DFT results

With r2SCAN, we obtain for Ir6Al5Si (space group Cmmm) (lattice parameters set to Co6Al5Si values) an electronic density of states near the Fermi level (within about 0.4 eV) of 0.464 states/eV per atom. With LDA, we obtain for Fe2InSi (space group P4/mmm) (no spin) (remark: doubtful: it includes the strain energy of another functional's geometry) an E − EFM (reference started ferromagnetic) of 3.61 meV per Fe atom.